Relaxed structures from a DFT study of a neutral C atom on Si's site in clean Si(001)-2×1, strained by +3.0% in its plane

They can include metastable forms, forms that only their symmetry keeps from distorting, and reference structures, such as a clean host or a free molecule. Many lattices were held, and may come from another functional. Learned potentials proposed many of the starting structures, and made any amorphous part.

A slab (1 C, 32 H and 223 Si atoms), relaxed in r2SCAN+rVV10 with the first 64 atoms held:
256
Lattice="15.836 0 0 0 15.836 0 0 0 30" pbc="T T F"
H 1.154 1.98 6
H 2.805 1.98 6
H 5.113 1.98 6
H 6.764 1.98 6
H 9.072 1.98 6
H 10.723 1.98 6
H 13.031 1.98 6
H 14.682 1.98 6
H 1.154 5.939 6
H 2.805 5.939 6
H 5.113 5.939 6
H 6.764 5.939 6
H 9.072 5.939 6
H 10.723 5.939 6
H 13.031 5.939 6
H 14.682 5.939 6
H 1.154 9.898 6
H 2.805 9.898 6
H 5.113 9.898 6
H 6.764 9.898 6
H 9.072 9.898 6
H 10.723 9.898 6
H 13.031 9.898 6
H 14.682 9.898 6
H 1.154 13.857 6
H 2.805 13.857 6
H 5.113 13.857 6
H 6.764 13.857 6
H 9.072 13.857 6
H 10.723 13.857 6
H 13.031 13.857 6
H 14.682 13.857 6
Si 0 1.98 6.942
Si 3.959 1.98 6.942
Si 7.918 1.98 6.942
Si 11.877 1.98 6.942
Si 0 5.939 6.942
Si 3.959 5.939 6.942
Si 7.918 5.939 6.942
Si 11.877 5.939 6.942
Si 0 9.898 6.942
Si 3.959 9.898 6.942
Si 7.918 9.898 6.942
Si 11.877 9.898 6.942
Si 0 13.857 6.942
Si 3.959 13.857 6.942
Si 7.918 13.857 6.942
Si 11.877 13.857 6.942
Si 0 0 8.273
Si 3.959 0 8.273
Si 7.918 0 8.273
Si 11.877 0 8.273
Si 0 3.959 8.273
Si 3.959 3.959 8.273
Si 7.918 3.959 8.273
Si 11.877 3.959 8.273
Si 0 7.918 8.273
Si 3.959 7.918 8.273
Si 7.918 7.918 8.273
Si 11.877 7.918 8.273
Si 0 11.877 8.273
Si 3.959 11.877 8.273
Si 7.918 11.877 8.273
Si 11.877 11.877 8.273
Si 1.979 0 9.594
Si 5.939 -0.001 9.604
Si 9.899 0 9.594
Si 13.856 -0.001 9.612
Si 1.979 3.959 9.593
Si 5.939 3.959 9.602
Si 9.898 3.959 9.593
Si 13.856 3.96 9.605
Si 1.979 7.918 9.593
Si 5.939 7.917 9.602
Si 9.898 7.918 9.593
Si 13.857 7.918 9.605
Si 1.979 11.877 9.593
Si 5.938 11.877 9.602
Si 9.898 11.877 9.593
Si 13.856 11.875 9.604
Si 1.979 1.98 10.916
Si 5.939 1.98 10.932
Si 9.899 1.981 10.916
Si 13.856 1.986 10.942
Si 1.98 5.939 10.916
Si 5.939 5.938 10.93
Si 9.898 5.939 10.915
Si 13.856 5.938 10.936
Si 1.98 9.897 10.916
Si 5.939 9.897 10.929
Si 9.898 9.897 10.915
Si 13.856 9.897 10.935
Si 13.855 13.849 10.942
Si 1.978 13.855 10.917
Si 5.939 13.854 10.932
Si 9.899 13.855 10.916
Si 3.948 1.98 12.248
Si 7.93 1.98 12.249
Si 3.95 5.938 12.247
Si 7.928 5.938 12.247
Si 3.951 9.896 12.247
Si 7.928 9.896 12.247
Si 3.948 13.854 12.249
Si 7.929 13.854 12.249
Si 0.014 1.986 12.259
Si 11.862 1.988 12.259
Si 0.011 5.939 12.252
Si 11.865 5.94 12.252
Si 0.011 9.895 12.252
Si 11.865 9.895 12.252
Si 0.013 13.847 12.259
Si 11.862 13.847 12.26
Si 3.941 -0.001 13.57
Si 7.929 -0.001 13.571
Si 11.86 0 13.574
Si 0.025 3.969 13.59
Si 3.951 3.961 13.575
Si 7.935 3.96 13.574
Si 11.857 3.971 13.592
Si 0.012 7.917 13.577
Si 3.947 7.917 13.572
Si 7.927 7.917 13.572
Si 11.857 7.918 13.579
Si 0.025 11.864 13.591
Si 3.951 11.873 13.575
Si 7.935 11.873 13.574
Si 11.857 11.864 13.592
Si 0.007 15.834 13.574
Si 5.934 -0.001 14.864
Si 9.895 -0.001 14.926
Si 13.849 -0.001 14.872
Si 2 3.977 14.95
Si 5.945 3.958 14.865
Si 13.861 3.962 14.877
Si 1.983 7.917 14.928
Si 5.938 7.918 14.871
Si 9.887 7.917 14.933
Si 13.852 7.917 14.869
Si 5.945 11.876 14.866
Si 13.86 11.872 14.877
Si 1.973 15.834 14.923
Si 9.884 3.978 14.954
Si 2 11.856 14.95
Si 9.884 11.855 14.954
Si 5.94 1.978 16.175
Si 13.853 1.979 16.186
Si 5.942 5.934 16.179
Si 13.858 5.943 16.185
Si 5.944 9.9 16.181
Si 13.857 9.891 16.187
Si 5.94 13.856 16.175
Si 13.853 13.856 16.185
Si 1.977 1.979 16.26
Si 9.898 1.98 16.264
Si 2.01 5.969 16.298
Si 9.869 5.969 16.305
Si 2.01 9.865 16.299
Si 9.869 9.865 16.306
Si 1.977 13.854 16.261
Si 9.898 13.854 16.264
Si 4.001 1.978 17.534
Si 7.875 1.977 17.54
Si 15.79 1.978 17.548
Si 11.917 5.941 17.547
Si 15.801 5.946 17.545
Si 11.916 9.892 17.55
Si 15.801 9.889 17.545
Si 4.002 13.855 17.534
Si 7.876 13.857 17.541
Si 15.789 13.857 17.548
Si 11.918 1.978 17.556
Si 4.054 5.976 17.594
Si 7.825 5.977 17.605
Si 4.055 9.856 17.596
Si 7.828 9.857 17.608
Si 11.919 13.856 17.555
Si 3.997 3.962 18.848
Si 3.998 11.871 18.849
Si 7.887 -0.001 18.86
Si 11.949 -0.001 18.885
Si 15.797 -0.001 18.878
Si 7.841 3.959 18.857
Si 11.909 3.963 18.873
Si 15.759 3.964 18.861
Si 0.007 7.917 18.87
Si 11.921 7.916 18.864
Si 7.845 11.876 18.86
Si 11.909 11.873 18.874
Si 15.758 11.871 18.862
Si 4.037 15.834 18.851
Si 4.297 7.916 19.017
Si 7.614 7.915 19.037
Si 2.107 7.918 20.037
Si 9.842 7.911 20.036
Si 9.916 0 20.081
Si 1.954 3.965 20.051
Si 9.866 3.975 20.071
Si 1.953 11.869 20.05
Si 9.869 11.861 20.078
Si 2.013 15.834 20.058
C 5.951 7.916 20.239
Si 5.963 0 20.287
Si 13.881 0 20.34
Si 13.834 3.972 20.311
Si 5.91 4.052 20.275
Si 13.887 7.916 20.315
Si 5.911 11.781 20.274
Si 13.833 11.862 20.314
Si 1.991 1.983 21.336
Si 1.973 5.952 21.323
Si 9.905 5.962 21.334
Si 1.972 9.884 21.324
Si 9.913 9.866 21.326
Si 1.991 13.85 21.337
Si 9.873 1.984 21.355
Si 5.93 6.243 21.421
Si 5.929 9.589 21.417
Si 9.88 13.854 21.365
Si 5.932 2.024 21.645
Si 5.928 13.809 21.644
Si 13.879 2.004 21.698
Si 13.849 5.943 21.697
Si 13.85 9.889 21.697
Si 13.883 13.832 21.699
Si 7.976 5.945 22.746
Si 7.983 9.871 22.729
Si 3.85 1.891 22.837
Si 8.011 2.092 22.84
Si 3.872 6.128 22.757
Si 3.872 9.711 22.757
Si 8.005 13.755 22.842
Si 3.849 13.942 22.839
Si 11.748 1.992 22.855
Si 0.167 2.096 22.881
Si 0.135 5.857 22.859
Si 11.739 6.072 22.887
Si 11.739 9.754 22.88
Si 0.135 9.98 22.862
Si 0.168 13.735 22.885
Si 11.757 13.852 22.863
Si 3.042 4.017 23.473
Si 10.781 4.042 23.531
Si 8.955 7.907 23.539
Si 3.039 11.819 23.478
Si 10.806 11.795 23.53
Si 1.038 7.919 23.554
Si 1.032 15.833 23.567
Si 8.699 0.004 23.675
Si 10.983 0.004 23.863
Si 8.531 4.038 24.117
Si 8.555 11.79 24.063
Si 3.255 -0.001 24.177
Si 0.833 3.999 24.181
Si 3.264 7.919 24.208
Si 0.827 11.835 24.196
Si 11.17 7.915 24.309

A slab (1 C, 32 H and 223 Si atoms), relaxed in r2SCAN+rVV10 with the first 64 atoms held:
256
Lattice="15.836 0 0 0 15.836 0 0 0 30" pbc="T T F"
H 1.154 1.98 6
H 2.805 1.98 6
H 5.113 1.98 6
H 6.764 1.98 6
H 9.072 1.98 6
H 10.723 1.98 6
H 13.031 1.98 6
H 14.682 1.98 6
H 1.154 5.939 6
H 2.805 5.939 6
H 5.113 5.939 6
H 6.764 5.939 6
H 9.072 5.939 6
H 10.723 5.939 6
H 13.031 5.939 6
H 14.682 5.939 6
H 1.154 9.898 6
H 2.805 9.898 6
H 5.113 9.898 6
H 6.764 9.898 6
H 9.072 9.898 6
H 10.723 9.898 6
H 13.031 9.898 6
H 14.682 9.898 6
H 1.154 13.857 6
H 2.805 13.857 6
H 5.113 13.857 6
H 6.764 13.857 6
H 9.072 13.857 6
H 10.723 13.857 6
H 13.031 13.857 6
H 14.682 13.857 6
Si 0 1.98 6.942
Si 3.959 1.98 6.942
Si 7.918 1.98 6.942
Si 11.877 1.98 6.942
Si 0 5.939 6.942
Si 3.959 5.939 6.942
Si 7.918 5.939 6.942
Si 11.877 5.939 6.942
Si 0 9.898 6.942
Si 3.959 9.898 6.942
Si 7.918 9.898 6.942
Si 11.877 9.898 6.942
Si 0 13.857 6.942
Si 3.959 13.857 6.942
Si 7.918 13.857 6.942
Si 11.877 13.857 6.942
Si 0 0 8.273
Si 3.959 0 8.273
Si 7.918 0 8.273
Si 11.877 0 8.273
Si 0 3.959 8.273
Si 3.959 3.959 8.273
Si 7.918 3.959 8.273
Si 11.877 3.959 8.273
Si 0 7.918 8.273
Si 3.959 7.918 8.273
Si 7.918 7.918 8.273
Si 11.877 7.918 8.273
Si 0 11.877 8.273
Si 3.959 11.877 8.273
Si 7.918 11.877 8.273
Si 11.877 11.877 8.273
Si 1.98 -0.001 9.607
Si 5.938 -0.001 9.602
Si 9.898 0 9.594
Si 13.857 -0.001 9.602
Si 1.98 3.959 9.599
Si 5.939 3.958 9.601
Si 9.897 3.958 9.593
Si 13.856 3.959 9.602
Si 1.98 7.919 9.597
Si 5.939 7.918 9.6
Si 9.898 7.918 9.592
Si 13.856 7.919 9.601
Si 1.98 11.877 9.598
Si 5.939 11.877 9.601
Si 9.897 11.877 9.592
Si 13.856 11.877 9.601
Si 1.981 1.985 10.932
Si 5.939 1.978 10.929
Si 9.897 1.979 10.916
Si 13.856 1.978 10.929
Si 1.98 5.94 10.923
Si 5.941 5.939 10.927
Si 9.897 5.939 10.913
Si 13.854 5.939 10.928
Si 1.98 9.898 10.923
Si 5.941 9.898 10.928
Si 9.897 9.898 10.913
Si 13.854 9.897 10.928
Si 1.98 13.85 10.933
Si 5.939 13.856 10.93
Si 9.897 13.856 10.916
Si 13.856 13.855 10.93
Si 7.926 1.977 12.247
Si 11.87 1.978 12.247
Si 0.002 5.94 12.249
Si 7.928 5.939 12.245
Si 11.865 5.94 12.246
Si 0.002 9.896 12.25
Si 7.928 9.897 12.245
Si 11.865 9.898 12.246
Si 7.926 13.856 12.248
Si 11.869 13.856 12.248
Si -0.001 1.984 12.259
Si 3.961 1.985 12.261
Si 3.958 5.942 12.252
Si 3.958 9.897 12.252
Si -0.001 13.847 12.261
Si 3.96 13.849 12.262
Si 3.955 -0.002 13.582
Si 11.859 -0.001 13.573
Si 3.965 3.971 13.588
Si 7.933 3.958 13.568
Si 11.865 3.96 13.569
Si 15.833 3.97 13.586
Si 0 7.918 13.576
Si 3.959 7.92 13.581
Si 7.931 7.918 13.57
Si 11.856 7.919 13.571
Si 3.968 11.865 13.593
Si 7.935 11.876 13.571
Si 11.866 11.876 13.573
Si 15.834 11.863 13.591
Si 0.001 15.834 13.579
Si 7.928 15.834 13.574
Si 1.976 -0.001 14.919
Si 9.899 3.95 14.913
Si 1.981 3.962 14.915
Si 5.965 3.978 14.895
Si 13.837 3.98 14.894
Si 1.978 7.917 14.911
Si 5.954 7.922 14.888
Si 9.891 7.919 14.925
Si 13.839 7.919 14.876
Si 1.982 11.87 14.919
Si 5.969 11.857 14.902
Si 9.9 11.885 14.918
Si 13.836 11.854 14.901
Si 5.946 15.831 14.887
Si 9.892 15.834 14.927
Si 13.843 15.833 14.879
Si 1.977 1.982 16.248
Si 5.949 1.987 16.19
Si 13.844 1.985 16.185
Si 1.979 5.941 16.244
Si 9.895 5.925 16.244
Si 5.977 5.963 16.226
Si 13.82 5.97 16.219
Si 1.981 9.889 16.248
Si 5.987 9.877 16.239
Si 13.818 9.865 16.228
Si 5.957 13.845 16.202
Si 13.841 13.848 16.193
Si 9.894 1.978 16.259
Si 9.896 9.911 16.251
Si 1.979 13.852 16.25
Si 9.894 13.855 16.266
Si 3.997 1.985 17.532
Si 15.792 1.984 17.531
Si 4 5.94 17.528
Si 15.793 5.948 17.528
Si 4.004 9.89 17.532
Si 15.794 9.882 17.531
Si 3.999 13.848 17.536
Si 15.793 13.849 17.534
Si 7.883 1.985 17.559
Si 11.907 1.984 17.55
Si 7.938 5.961 17.601
Si 11.858 5.968 17.587
Si 7.95 9.881 17.623
Si 11.854 9.865 17.6
Si 7.892 13.848 17.578
Si 11.903 13.846 17.561
Si 4.028 0 18.843
Si 15.805 0 18.847
Si 15.761 3.971 18.843
Si 4.066 7.914 18.839
Si 15.765 11.861 18.844
Si 7.885 0.006 18.873
Si 11.938 0.001 18.865
Si 3.988 3.966 18.854
Si 7.867 3.962 18.892
Si 11.896 3.969 18.867
Si 15.766 7.913 18.856
Si 3.992 11.866 18.857
Si 7.889 11.878 18.933
Si 11.889 11.864 18.888
Si 8.173 7.91 18.998
Si 11.642 7.91 18.998
Si 2.013 7.915 20.05
C 9.902 7.895 20.008
Si 2.007 0 20.051
Si 9.918 0.035 20.077
Si 1.944 3.968 20.052
Si 9.887 4.108 20.114
Si 1.948 11.865 20.054
Si 9.909 11.732 20.19
Si 5.944 0.001 20.29
Si 13.885 0.002 20.283
Si 5.902 3.976 20.297
Si 13.834 3.991 20.278
Si 6.042 7.912 20.257
Si 13.788 7.911 20.27
Si 13.839 11.839 20.279
Si 5.903 11.856 20.305
Si 9.916 6.283 21.129
Si 9.918 9.506 21.128
Si 1.972 1.983 21.333
Si 9.883 2.045 21.339
Si 1.972 5.944 21.345
Si 1.972 9.888 21.344
Si 1.974 13.852 21.332
Si 9.886 13.882 21.358
Si 13.893 2.001 21.626
Si 5.907 5.973 21.647
Si 5.904 9.852 21.645
Si 13.897 13.834 21.617
Si 5.896 1.987 21.651
Si 13.841 5.963 21.661
Si 13.841 9.86 21.654
Si 5.89 13.85 21.652
Si 8.055 5.961 22.719
Si 11.699 6.172 22.749
Si 11.699 9.628 22.736
Si 8.05 9.862 22.716
Si 11.802 2.031 22.801
Si 7.999 2.062 22.812
Si 7.988 13.765 22.818
Si 11.814 13.795 22.797
Si 3.808 1.891 22.859
Si 0.133 2.091 22.858
Si 0.112 5.856 22.858
Si 3.819 6.056 22.873
Si 3.817 9.777 22.871
Si 0.11 9.973 22.855
Si 0.133 13.744 22.855
Si 3.806 13.947 22.862
Si 10.747 11.724 23.16
Si 10.782 4.09 23.297
Si 10.872 15.821 23.45
Si 0.989 0 23.557
Si 2.941 3.978 23.567
Si 1.01 7.916 23.582
Si 8.979 7.915 23.574
Si 2.941 11.858 23.565
Si 8.625 15.829 23.715
Si 8.616 4.05 23.992
Si 8.621 11.773 23.985
Si 3.207 0.002 24.196
Si 0.717 3.975 24.21
Si 0.716 11.858 24.202
Si 3.231 7.917 24.257
Si 11.225 7.908 24.351

A slab (1 C, 32 H and 223 Si atoms), relaxed in r2SCAN+rVV10 with the first 64 atoms held:
256
Lattice="15.836 0 0 0 15.836 0 0 0 30" pbc="T T F"
H 1.154 1.98 6
H 2.805 1.98 6
H 5.113 1.98 6
H 6.764 1.98 6
H 9.072 1.98 6
H 10.723 1.98 6
H 13.031 1.98 6
H 14.682 1.98 6
H 1.154 5.939 6
H 2.805 5.939 6
H 5.113 5.939 6
H 6.764 5.939 6
H 9.072 5.939 6
H 10.723 5.939 6
H 13.031 5.939 6
H 14.682 5.939 6
H 1.154 9.898 6
H 2.805 9.898 6
H 5.113 9.898 6
H 6.764 9.898 6
H 9.072 9.898 6
H 10.723 9.898 6
H 13.031 9.898 6
H 14.682 9.898 6
H 1.154 13.857 6
H 2.805 13.857 6
H 5.113 13.857 6
H 6.764 13.857 6
H 9.072 13.857 6
H 10.723 13.857 6
H 13.031 13.857 6
H 14.682 13.857 6
Si 0 1.98 6.942
Si 3.959 1.98 6.942
Si 7.918 1.98 6.942
Si 11.877 1.98 6.942
Si 0 5.939 6.942
Si 3.959 5.939 6.942
Si 7.918 5.939 6.942
Si 11.877 5.939 6.942
Si 0 9.898 6.942
Si 3.959 9.898 6.942
Si 7.918 9.898 6.942
Si 11.877 9.898 6.942
Si 0 13.857 6.942
Si 3.959 13.857 6.942
Si 7.918 13.857 6.942
Si 11.877 13.857 6.942
Si 0 0 8.273
Si 3.959 0 8.273
Si 7.918 0 8.273
Si 11.877 0 8.273
Si 0 3.959 8.273
Si 3.959 3.959 8.273
Si 7.918 3.959 8.273
Si 11.877 3.959 8.273
Si 0 7.918 8.273
Si 3.959 7.918 8.273
Si 7.918 7.918 8.273
Si 11.877 7.918 8.273
Si 0 11.877 8.273
Si 3.959 11.877 8.273
Si 7.918 11.877 8.273
Si 11.877 11.877 8.273
Si 1.979 0 9.607
Si 5.938 0 9.602
Si 9.897 0 9.594
Si 13.857 0 9.602
Si 1.979 3.959 9.598
Si 5.939 3.959 9.602
Si 9.898 3.959 9.593
Si 13.856 3.958 9.602
Si 1.979 7.918 9.597
Si 5.939 7.918 9.6
Si 9.897 7.918 9.592
Si 13.856 7.918 9.601
Si 1.979 11.877 9.598
Si 5.939 11.877 9.602
Si 9.898 11.878 9.593
Si 13.856 11.878 9.602
Si 1.979 1.986 10.933
Si 5.939 1.979 10.93
Si 9.898 1.98 10.916
Si 13.856 1.979 10.93
Si 1.978 5.939 10.923
Si 5.94 5.939 10.928
Si 9.898 5.939 10.913
Si 13.854 5.938 10.928
Si 1.978 9.897 10.923
Si 5.941 9.897 10.928
Si 9.898 9.898 10.913
Si 13.854 9.898 10.928
Si 1.979 13.85 10.932
Si 5.939 13.857 10.93
Si 9.898 13.856 10.916
Si 13.857 13.857 10.931
Si 7.926 1.979 12.248
Si 11.87 1.979 12.248
Si 7.929 5.939 12.245
Si 11.867 5.939 12.245
Si 7.929 9.897 12.246
Si 11.867 9.898 12.245
Si 7.926 13.856 12.248
Si 11.87 13.858 12.248
Si -0.001 1.986 12.262
Si 3.96 1.987 12.261
Si 0.001 5.94 12.252
Si 3.956 5.941 12.25
Si 0 9.896 12.252
Si 3.956 9.896 12.25
Si -0.001 13.85 12.262
Si 3.96 13.85 12.261
Si 0.005 0 13.582
Si 3.958 0 13.58
Si 7.937 -0.001 13.574
Si 11.868 0 13.575
Si 3.962 3.972 13.589
Si 7.93 3.96 13.571
Si 11.862 3.96 13.57
Si 15.829 3.971 13.591
Si 0 7.918 13.581
Si 3.958 7.919 13.576
Si 7.939 7.918 13.57
Si 11.864 7.919 13.57
Si 3.962 11.865 13.589
Si 7.93 11.876 13.572
Si 11.862 11.877 13.57
Si 15.829 11.865 13.591
Si 1.983 0 14.92
Si 5.953 0 14.879
Si 9.903 0 14.928
Si 13.85 0 14.886
Si 1.978 3.963 14.918
Si 5.959 3.981 14.898
Si 9.896 3.951 14.916
Si 13.829 3.978 14.898
Si 1.981 7.918 14.911
Si 5.956 7.918 14.875
Si 9.904 7.918 14.925
Si 13.841 7.919 14.887
Si 1.978 11.873 14.919
Si 5.959 11.856 14.899
Si 9.896 11.885 14.916
Si 13.829 11.858 14.899
Si 5.953 1.986 16.189
Si 13.844 1.989 16.196
Si 1.98 5.944 16.246
Si 9.901 5.926 16.247
Si 5.976 5.971 16.224
Si 13.816 5.962 16.23
Si 1.98 9.893 16.247
Si 5.976 9.865 16.224
Si 9.9 9.91 16.248
Si 13.815 9.875 16.232
Si 13.843 13.848 16.198
Si 5.953 13.85 16.191
Si 1.981 1.983 16.251
Si 9.902 1.98 16.263
Si 1.981 13.854 16.251
Si 9.902 13.857 16.264
Si 4.004 1.985 17.534
Si 15.798 1.987 17.536
Si 15.794 5.944 17.531
Si 4.003 5.951 17.53
Si 4.002 9.885 17.53
Si 15.794 9.894 17.531
Si 4.003 13.851 17.534
Si 15.797 13.851 17.536
Si 7.89 1.986 17.556
Si 11.909 1.985 17.567
Si 7.939 5.971 17.593
Si 11.854 5.96 17.609
Si 7.939 9.866 17.594
Si 11.853 9.877 17.611
Si 7.89 13.851 17.558
Si 11.908 13.851 17.57
Si 3.991 0 18.85
Si 15.766 0.001 18.845
Si 4.034 3.972 18.844
Si 15.73 7.919 18.84
Si 4.033 11.863 18.845
Si 7.858 0.001 18.868
Si 11.906 0.001 18.877
Si 7.904 3.972 18.874
Si 11.923 3.961 18.905
Si 15.807 3.969 18.856
Si 4.03 7.917 18.857
Si 7.904 11.865 18.877
Si 11.919 11.875 18.91
Si 15.806 11.869 18.856
Si 8.154 7.918 19
Si 11.623 7.918 18.999
C 9.893 7.916 20.011
Si 1.952 0.001 20.053
Si 9.874 0.007 20.086
Si 2.015 3.97 20.054
Si 9.903 4.109 20.138
Si 1.946 7.918 20.05
Si 9.9 11.729 20.149
Si 2.014 11.866 20.055
Si 5.912 0 20.286
Si 13.849 0.001 20.292
Si 5.962 3.994 20.279
Si 13.893 3.979 20.302
Si 6.009 7.917 20.272
Si 13.754 7.918 20.259
Si 5.961 11.842 20.279
Si 13.893 11.858 20.302
Si 9.88 6.301 21.13
Si 9.88 9.53 21.13
Si 1.987 1.985 21.334
Si 9.911 2.02 21.345
Si 1.989 5.946 21.345
Si 1.988 9.89 21.345
Si 9.91 13.833 21.348
Si 1.987 13.853 21.333
Si 5.904 2.003 21.624
Si 13.891 5.979 21.648
Si 13.891 9.858 21.648
Si 5.903 13.834 21.623
Si 13.901 1.988 21.654
Si 5.955 5.969 21.659
Si 5.954 9.866 21.658
Si 13.9 13.85 21.653
Si 11.743 5.97 22.72
Si 8.096 6.187 22.744
Si 8.096 9.646 22.743
Si 11.745 9.869 22.72
Si 7.991 2.039 22.802
Si 11.799 2.065 22.816
Si 7.991 13.798 22.802
Si 11.8 13.773 22.817
Si 0.152 1.891 22.862
Si 3.829 2.094 22.858
Si 3.849 5.86 22.858
Si 0.143 6.056 22.873
Si 0.143 9.775 22.875
Si 3.849 9.976 22.857
Si 3.828 13.746 22.856
Si 0.152 13.945 22.86
Si 9.03 11.732 23.242
Si 9.022 4.103 23.261
Si 8.929 0 23.449
Si 2.974 0.002 23.556
Si 1.021 3.977 23.568
Si 2.95 7.918 23.583
Si 10.817 7.921 23.578
Si 1.018 11.857 23.565
Si 11.171 0.001 23.726
Si 11.179 4.058 23.988
Si 11.18 11.78 23.99
Si 0.756 0 24.193
Si 3.246 3.978 24.21
Si 3.242 11.86 24.203
Si 0.729 7.915 24.262
Si 8.57 7.918 24.35
